DFT results

At the r2SCAN level, F6MnPb in R-3m, no. 166 shows a density of 6.15 g/cm³, an energy above competing phases of -121 meV/atom and a cohesive energy of 4.11 eV/atom. According to PBE, CeS2Sc in R-3m, no. 166 has an energy of formation of -1.96 eV/atom. At the r2SCAN+U level, CaF6U in Amm2, no. 38 (remark: the magnetic order is undecided) shows a net moment of 0.25 μB/atom. According to PBEsol, quasi-harmonic to first order, Ca3WO6 in R-3 has a mean linear thermal expansion at 300 K by PBEsol of 8.6 10⁻⁶/K, a mean linear thermal expansion from 300 to 1000 K by PBEsol of 10.1 10⁻⁶/K and a mean Grüneisen parameter at 300 K by PBEsol of 1.23. According to r2SCAN, CuSiTa in Pnma, no. 62 (no spin) has a bulk modulus of 207 GPa. At the r2SCAN level, B2F8LiNa in I-4, no. 82 shows a net moment of 0.00 μB/atom. At the r2SCAN+rVV10 level, Cl11Cs7Cu2 in P-1, no. 2 shows a volume of 30.8 Å³/atom. At the HSE06 level, perovskite CaO3Tc shows a theoretical band gap of 2.59 eV. At the HSE06 level, BF3O3Sc2 in P321, no. 150 shows a theoretical least direct gap of 7.07 eV, a density of 3.35 g/cm³ and an energy above competing phases of 13 meV/atom. According to r2SCAN+rVV10, O3PbSbTl in P-1, no. 2 has a net moment of 0.00 μB/atom. According to r2SCAN, CNiTa2 in P63/mmc, no. 194 has a net moment of 0.00 μB/atom. At the r2SCAN+U level, gammaII-lithium iron orthosilicate shows a largest atomic moment of 3.33 μB, a magnetisation of 0.00 T and a lead of parallel spins over the best other order of -7 meV per magnetic atom. At the r2SCAN+rVV10 level, BaBiRb in P-62m, no. 189 shows a shear modulus of 10 GPa and a Young's modulus of 26 GPa. According to r2SCAN, Ac2AuAl in Fm-3m has a density of 9.08 g/cm³, an energy above competing phases of 129 meV/atom, a cohesive energy of 4.02 eV/atom and a states at Fermi level of 0.52 per eV per atom. At the r2SCAN level, Cu3Nd4O12Re in Pmmn, no. 59 (remark: 4f moments left out; the magnetic order is undecided) shows a net moment of 0.10 μB/atom. At the r2SCAN+U level, orthoferrite YbFO in Pnma, no. 62 (remark: the magnetic order is undecided) shows a net moment of 0.20 μB/atom. Experiment gives it a saturation moment per atom of 0.009 μB (orthoferrite, in a saturating field, weak ferromagnetic moment of canted antiferromagnet). According to HSE06, CoF3He in P4/mbm, no. 127 has an energy of formation of -1.77 eV/atom. According to HSE06, Li2PO2N in Cmc21 has a volume of 9.5 Å³/atom. At the r2SCAN+rVV10 level, beta-tellurium(VI) oxide shows a shear modulus of 117 GPa and a Young's modulus of 265 GPa. According to r2SCAN+U, Cr3Li5O8 in P1, no. 1 has a density of 3.94 g/cm³ and an energy above competing phases of 26 meV/atom. According to a study of an altermagnet's splitting in HSE06 (with r2SCAN's k-mesh correction), CuLiMn2P2 in P4222, no. 93 (remark: from a coarse k-mesh) has a mean altermagnetic splitting in HSE06 of 0.124 eV. According to r2SCAN+rVV10, Zr2Ti3SiSb3 in P63/mcm has a density of 6.99 g/cm³, an energy above competing phases of 94 meV/atom, a cohesive energy of 5.13 eV/atom and a states at Fermi level of 0.50 per eV per atom. At the r2SCAN+rVV10 level, I10OsY6 in P-1, no. 2 shows a volume of 36.9 Å³/atom. At the r2SCAN level, Na5InS4 in P-421c shows a density of 2.38 g/cm³ and a cohesive energy of 3.13 eV/atom.